crystal, symmetry, case, functional, remark, result
"O-precovered Ru(0001) (0.25 ML, hcp sites, 2×2)", -, "Al atom (bonded to C and 2 Cl, and to O of the surface) of intact adsorbed AlMeCl2, coverage 0.99 per nm²", r2SCAN+rVV10, -, r(Al-C) 1.92 Å; r(Al-Cl) 2.27 Å; length of the Al-O bond to the substrate 1.77 Å; perpendicular height above the outermost heavy atom of the adsorbate-free substrate 1.7 Å
clean (100) surface of TiN, -, "reaction SiCl4 → SiCl3* + Cl* (dissociative adsorption), 1.16 nm² cell", transition-state theory on r2SCAN+rVV10, this method missed its lab check on barriers, "lg(k/s⁻¹), adsorbed state → TS, at 100 °C 11.1; lg(k/s⁻¹), adsorbed state → TS, at 200 °C 11.8"
H interstitial in amorphous Al-Sn-Zn-O (Al:Sn:Zn = 1:2:4), -, -, HISS, a learned potential made the glass; not checked against measurements; a larger cell would probably lower r2SCAN's barrier at some sites, "σ over sites of the lowest single-hop barrier for metal-bonded H to hydroxyl, charge -1 0.44 eV"
"F-covered Ag(111) at a coverage of 1.2 F atoms/nm², starting from the clean surface", -, "reaction HF(g) → F(surface) + 1/2 H2(g), 0.86 nm² cell", RPBE//r2SCAN+rVV10, r2SCAN+rVV10 missed its lab check, "coverage-averaged reaction energy, 0 → this coverage 0.46 eV"
NbC, Fm3̄m, Reᵢ diffusion, r2SCAN meta-GGA, -, Bader charge on Re at the saddle point 0.50 e; transition-state rhenium magnetic moment 0 Bohr magnetons; V_rel (saddle point) 24.8 Å3; d_min(Re-C) at the TS 1.94 Å; d_min(Re-Nb) at the TS 2.18 Å
SiO2 on Si0.75Ge0.25(001) strained to Si, -, Si atom (bonded to 1 H at 1.50 Å and 4 O at 1.68 to 1.76 Å; bonded to the added H; 3.3 Å into the amorphous SiO2 from the interface) at interstitial H (charge -1; 4.5 Å into the amorphous SiO2 from the interface) in a stack, PBEsol ΔSCF on HSE06 geometries, atoms' shifts narrowly missed their lab check; one small model of the interface; the alloy is an ordered stand-in; the frozen core made Si's shifts 12% too large in test molecules, Si 2p core-level shift (CLS) referenced to the same atom in the defect-free cell -1.99 eV; initial-state term of ΔE_B(Si 2p) relative to the same atom in the defect-free model -1.76 eV; final-state (screening) contribution to the Si 2p binding energy shift relative to the same atom in the defect-free structure -0.23 eV
the reaction Ni(CH2CHCH2)2* → Ni(CH2CHCH2)(CH2CCH2)* + H* on Ni-terminated δ-Ni2Si(100) (axes b < a < c) precovered with 13.4 Si per nm², -, 1.05 nm² cell, RPBE//rev-vdW-DF2, "the surface itself rearranges; the barrier may be far too high, as the path may not begin at the reactant's lowest pose; DFT didn't follow the whole path", activation energy from the adsorbed reactant 2.07 eV
loss of H from Ir(acac)(CO)₂* to give Ir(CH₃C(O)CC(CH₃)O)(CO)₂* and H* on Ir(211) precovered by B at 2.2 per nm², -, "1.82 nm² cell, acac: acetylacetonate", harmonic transition-state theory on r2SCAN+rVV10//rev-vdW-DF2, "the same calculation in rev-vdW-DF2 missed its lab check on clean surfaces' barriers; may be too fast, as any rise to the separated fragments isn't counted", base-10 logarithm of the forward reaction rate constant in s⁻¹ at 200 °C 4.2; base-10 logarithm of the forward reaction rate constant in s⁻¹ at 300 °C 5.6; base-10 logarithm of the forward reaction rate constant in s⁻¹ at 400 °C 6.6; reactive sticking coefficient at 300 °C (log10) 0.0
V₂AlC, P6₃/mmc, "MAX-phase structure, in tension along [0001], other stresses relaxed", RPBE, -, true stress at 1% elongation 2.63 GPa; true stress at 2.5% elongation 6.42 GPa; true stress at 5% elongation 12.4 GPa; true stress at 7.5% elongation 17.7 GPa; true stress at 10% elongation 22.2 GPa; true stress at 12.5% elongation 25.6 GPa
O vacancy in the near-interface region of SiO₂ on polar-face GaN, -, "3.0 Å into the amorphous SiO2 from interface 1, the Ga face, (0001), of GaN against SiO2, total charge 0, reaction: among the atoms of Si-Si + HF, a step that breaks Ga-F, Si-Si and O-H and forms Ga-H, Si-F and Si-F", r2SCAN meta-GGA, one path at one site in one model; not checked against measurements, ΔE_rxn -1.20 eV
amorphous In-Ga-Zn oxide (In:Ga:Zn = 1:4:1), -, "Ga atom (bonded to 5 O; 3.58 Å from the defect) at an O vacancy (charge +2; the missing O was bonded to 2 In and 1 Ga; nearest metals In at 2.3 Å, Ga at 2.7 Å, In at 2.8 Å, Ga at 3.1 Å and Ga at 3.3 Å)", LAK on r2SCAN geometries, "such values missed their lab check; a learned potential made the glass; the sign means little, as η is near 1", ⁷¹Ga quadrupole coupling C_Q (eQV_zz/h) 15.0 MHz
m-ZrO₂ (space group P21/c) with substitutional Al at 3.12% of cation sites and Cl at 1.56% of anion sites, -, "stress-free, one quasi-random Zr31AlO63Cl cell", HSE06 on r2SCAN+rVV10 geometries, not checked against measurements, "highest occupied level relative to that of the polar Pca2_1 phase, aligned at the anions 0.00 eV; conduction band minimum relative to that of the polar Pca21 phase (aligned at the anions) -0.28 eV"
reaction MoI₄* + SiH₃* → MoI₃* + SiH₃I* on the Si-terminated Mo₅Si₃(110) surface, -, -, harmonic transition-state theory on rev-vdW-DF2, "this method missed its lab check on barriers; only an estimate, as no saddle converged", "log10 of the forward rate constant in s⁻¹ at 200 °C, per site at unit coverages 3.2; log10 of the forward rate constant in s⁻¹ at 300 °C, per site at unit coverages 4.8; log10 of the forward rate constant in s⁻¹ at 400 °C, per site at unit coverages 5.9; log₁₀(k_−1/s⁻¹), reverse step, per site with θ = 1 for each reacting adsorbate, T = 300 °C -5.0"
α-cristobalite SiO₂(101) surface with 4.9 single silanol groups per nm², -, "band of the Si-O stretch of OH bonded to Si (3 modes per cell) at the reacting site after the step O-HfCl3* + MeNH2 → O-HfCl2(NHMe)* + HCl (earlier: HfCl4 binds at O-H and loses Cl as HCl), 1.6 nm² cell", DFT (PBEsol), such values missed their lab check in r2SCAN+rVV10; another conformer than in r2SCAN+rVV10; the product may have lower forms, intensity-weighted band center in the harmonic approximation 956 cm⁻¹
In occupying Cu sites at the (211) twin boundary of θ-CuAl₂, -, "substituting on the most compressed Cu site, one solute atom per 0.74 nm²", r2SCAN meta-GGA, "not checked against measurements; a lower, rearranged form isn't counted", "bulk-to-segregation-site energy difference for the solute, substitutional in bulk CuAl₂ as reference (negative = exothermic segregation) -0.02 eV"
"indium gallium oxide (amorphous, 2 In per 1 Ga)", -, "Ga atom (bonded to 5 O at 1.85 to 2.13 Å), defect-free, quenched sample 4", r2SCAN with semicore states, such values missed their lab check; a learned potential made the glass, ⁷¹Ga quadrupole coupling C_Q (eQV_zz/h) -14.9 MHz